DFT results

crystal & symmetry & system & functional & remark & result \\
\hline
HfO2 & - & primary Hf recoil, monoclinic baddeleyite structure, axes a < b < c, β = 99°, bonded to 7 O, 192-atom cell at 0 K, kicked along [1 0.27 -0.19], 39° from pointing at a bonded neighbour, on a line that passes 0.9 Å from the O atom 4.3 Å ahead, one trajectory after a recoil of 11.9 eV & PBEsol on r2SCAN geometries & not checked against measurements & stored energy of the relaxed damage 2.77 eV \\
Si3N4 & - & primary Si recoil, β-Si3N4 structure, PKA coordinated by 4 N, 182-atom supercell, 0 K, recoil direction [-0.23 -0.31 0.54 1], 41° from the direction to a bonded neighbor, impact parameter 0.8 Å with the N atom 3.8 Å ahead & r2SCAN molecular dynamics & not checked against measurements & E_stored (relaxed defects, E_PKA = 61.6 eV) 15.43 eV \\
SiC & F-43m & primary C recoil, 184-atom simulation box at 0 K, individual trajectory at recoil energy 29.7 eV, 4 bonded Si neighbours, impulse along [-0.08 -1 -0.75] at 33° to the direction towards one of them, C atom 3.0 Å forward along the recoil axis and 0.5 Å off it & RPBE on r2SCAN geometries & not checked against measurements & stored energy of the relaxed damage 5.94 eV \\